Simulation summary

## V₂Ti₈C₃N₃ (space group P3m1)
GFN1-xTB (tight binding) results
volume per atom: 10.8 A^3/atom

## gallium aluminum nitride Ga₃AlN₄ (space group Cm)
PBEsol results
volume per atom: 11.1 A^3/atom

## AlIn7P3As2Sb3 (space group Pm)
r²SCAN results
ρ: 5.139 g/cm3
mean nearest-neighbour (NN) spacing: 2.572 Å
lattice parameter along the a axis: 7.517 Å
b-axis lattice constant: 8.705 Å
length of lattice vector c: 7.533 Å
β angle of the conventional unit cell: 109.4 deg

## hexagonal InN
PBE results
lattice parameter along the a axis: 3.575 Å
length of lattice vector c: 5.778 Å
ρ: 6.690 g/cm3
mean nearest-neighbour (NN) spacing: 2.180 Å
minimum nearest-neighbour distance: 2.180 Å
experiment: a = 3.533, c = 5.693 Å (300 K), density 6.88 g/cm³

## titanium molybdenum selenide TiMoSe₄ (space group P6̄m2), neutral selenium vacancy (next to 3 Ti), calculated in a cell of 24 atoms
optB88-vdW results
electronic DOS in a window of about ±0.4 eV centered on the Fermi energy: 0.304 states/eV per atom

## (101̄0) 2H-SiC surface, film thickness: 10.7 Å, termination: H
r2SCAN+rVV10 results
VBM depth below vacuum: 5.16 eV

## magnesium cadmium zinc selenide MgCd₂Zn₃Se₆ (space group P31m)
PET-OMat-S (machine-learned potential) results
incompressibility: 49 GPa

## Hf₄CN₃ (space group Pm3̄m), neutral carbon antisite on the nitrogen site, calculated in a cell of 32 atoms
PBE results
electronic DOS in a window of about ±0.4 eV centered on the Fermi energy: 0.276 states/eV per atom

## sulvanite-type NbCu₃S₄, neutral niobium antisite on the copper site, calculated in a cell of 32 atoms
PBEsol results
average outward relaxation of the first-neighbor shell around the defect: 0.073 Å
max. displacement of host atoms: 0.091 Å

## rhombohedral GeSe
PET-OMAD-S (machine-learned potential) results
modulus of rigidity (Hill average): 26.05 GPa
Hill-averaged Young's modulus: 64.27 GPa
elastic constant C11: 98.02 GPa
elastic constant C12: 27.14 GPa
elastic constant C13: 29.68 GPa
elastic constant C33: 36.61 GPa

## Cd₂As₂O₇, thin (110)-oriented layer, ≈11 Å thick, O → S substitution at the outermost O sites
PBEsol+D3(BJ) results
CBM depth below vacuum: 4.90 eV

## TaV (space group Cmmm), (100) surface, 8.0 Å film
PET-OMAD-S (machine-learned potential) results
surface energy per unit area: 2.64 J m-2